DFT results

aqueous conversion of [SbF2(OH)(H2O)2] (square pyramidal, singlet) to [SbF2(OH)(H2O)] (seesaw, singlet), reaction balanced with liquid water by ωB97M-V/SMD//B3LYP-D4 with 12 explicit outer waters and a learned potential's vibrations (remark: not checked against measurements; unsure by about 10 kJ/mol; a structure keeps a stray imaginary mode) -> change in standard Gibbs free energy at 25 °C 13.0 kJ/mol
InGaZnO4 (amorphous, low density, 5.53 g/cm³), In atom (bonded to 5 O; 3.37 Å from the defect) at an O vacancy holding one H (charge +1; as H on metal; the missing O was bonded to 1 In and 2 Ga; nearest metals Ga at 1.8 Å, Ga at 1.8 Å, In at 2.2 Å, Zn at 3.4 Å and In at 3.4 Å) by DFT-r2SCAN (remark: such values missed their lab check, which had only other elements; a learned potential made the glass) -> C_Q (e²qQ/h) of ¹¹⁵In 288 MHz, asymmetry η_Q of the quadrupole coupling tensor 0.74
bulk GaAs (F-43m) in which Te substitutes for 6.25% of the As (N_Te = 1.4×10²¹ cm⁻³), periodically repeated neutral dopants, lattice constants fixed at the undoped r2SCAN values, no SOC by TASK on r²SCAN geometries (remark: not checked against measurements) -> Fermi velocity relative to that of the undoped band, corrected for supercell zone folding 1, Bloch spectral weight of the unfolded band at the Fermi level E_F 98 %, Te-derived fraction of the band at the Fermi level E_F 3.8 %, replaced-atom character of the undoped band at the Fermi surface 2.4 %
Mo(N(CH3)2)3 adsorbed on Si-terminated Mo3Si(110) by rev-vdW-DF2 (remark: this method missed its lab check) -> ΔE_form (ref. Mo(s), CH4(g), NH3(g), H2(g)) 3.78 eV
amorphous Al2O3 surface bearing 7.2 OH groups per nm², N,N-dimethylaniline adsorbed, cell footprint 1.11 nm² by optB88-vdW//r²SCAN+rVV10 (remark: not checked against measurements; one patch of a glass that a learned potential made; the slab has a lower form) -> non-dissociative adsorption energy (negative if bound) -1.54 eV
hcp Ru Σ7 (21-30)[0001] symmetrical tilt grain boundary with W impurity, solute at the Ru site with the most free volume, 1 atom per 0.61 nm² by DFT-r2SCAN (remark: this method missed its lab check) -> segregation energy from substitutional solution in bulk ruthenium (negative when the solute is bound) -0.29 eV
interstitial Cl in a stack of amorphous Al2O3 between Mo(110) electrodes, 2.6 Å from the electrode's outer plane at interface 1, 8.9×10¹³ per cm² by DFT-PBEsol (remark: one site in one model; only its sign was checked against measurements) -> Δφ_bn (positive if EWF rises) 0.17 eV
AlRh [Pm-3m], nitrogen trapped by the rhodium vacancy, nitrogen with 4 Al and 1 Rh in its coordination shell by DFT-r2SCAN (remark: not checked against measurements) -> binding energy E_b between the vacancy and the N interstitial (zero-point vibrations omitted, positive if binding is favourable) 2.39 eV, E_bind(N_i–vacancy) incl. ZPE (attraction positive) 2.39 eV
the gas-phase dissociative electron attachment e⁻ + SnH2(vinyl) → SnH(vinyl)⁻ + H by r²SCAN-D4//ωB97X-D3(BJ) (remark: not checked against measurements) -> E_th (thermochemical, 0 K) 0.77 eV
hydrogen-passivated (2×1) reconstruction of the silicon (001) surface, outside the reaction site, reaction Cl* + H* → HCl(g) (recombinative desorption) at neighbouring atoms of two dimers in one row (Ge-Cl and Ge-H), cell cross-section 2.36 nm² parallel to the surface by RPBE//r²SCAN+rVV10 (remark: not checked against measurements) -> ΔE to the non-interacting products (reaction energy) 1.92 eV
S_Ga defect in a free-standing GaS monolayer by r²SCAN+rVV10 (remark: such values missed their lab check) -> (-2/-1) level relative to the valence band maximum 2.91 eV, (-2/-1) level's depth below the conduction band minimum -0.11 eV, vacuum-referenced (-1/-2) charge transition level -3.58 eV
GaAs, potassium atom occupying a gallium lattice site, 1×10²⁰ cm⁻³ defects in the -2 charge state, K displaced from the lattice site on relaxation, without phonon–carrier scattering by PBEsol (partly with r²SCAN force constants) + T-matrix and Boltzmann transport (remark: the same calculation in r2SCAN missed its lab check on dopants that give free carriers; from a small supercell, whose images affect the defect strongly; rough, as an atom is too loosely held to be harmonic) -> κ_L (300 K, defect mass perturbation only) 33.8 W m⁻¹ K⁻¹
cleavage of adsorbed SiBrI2 into adsorbed SiBrI and one I adatom on the Si-terminated (021) face of TiSi2 in the C49 structure (lattice constants ordered a < c < b) by RPBE//rev-vdW-DF2 (remark: the surface itself rearranges; an adsorbate has partly split; further bonds break past the saddle) -> reaction barrier measured from the adsorbed reactant 0.10 eV
isolated slab with 6 metal-atom layers built from bulk P42/nmc HfO2 in the (110) orientation, indices referred to a 3.6 × 3.6 × 5.2 Å cell, in-plane lattice parameters optimized, as-cut areas used, clean surfaces, symmetry-constrained by HSE06 on r²SCAN+rVV10 geometries (remark: not checked against measurements; keeps its phase only while its symmetry is held) -> surface energy γ (mean of both faces) 1.77 J/m^2, E − E(bulk monoclinic P21/c) 634.6 meV per cation, absolute electrostatic potential energy difference between the vacuum regions on either side of the slab 0.00 eV
baddeleyite (ZrO2), copper atom occupying a zirconium lattice site, charge -2, spin 1/2, about C1 symmetry, nucleus: Cu with 4 O at 1.91 to 2.10 Å, part of the defect and with the most spin by DFT-HSE06 (remark: not checked against measurements) -> ⁶³Cu quadrupole coupling constant C_Q 72.4 MHz, asymmetry of the EFG tensor 0.41
reaction Rh(acac)3* → Rh(acac)2* + acac* on Rh(111) precovered with 3.8 NH per nm², 1.57 nm² cell, acac: acetylacetonate by harmonic transition-state theory on r²SCAN+rVV10//rev-vdW-DF2 (remark: the same calculation in rev-vdW-DF2 missed its lab check on clean surfaces' barriers; the energy of spin polarization is rev-vdW-DF2's; only an estimate, as no saddle converged; the slab's lower magnetic state isn't used; may be too fast, as any rise to the separated fragments isn't counted) -> base-10 logarithm of the forward reaction rate constant in s⁻¹ at 200 °C -2.5, base-10 logarithm of the forward reaction rate constant in s⁻¹ at 300 °C 0.3, base-10 logarithm of the forward reaction rate constant in s⁻¹ at 400 °C 2.2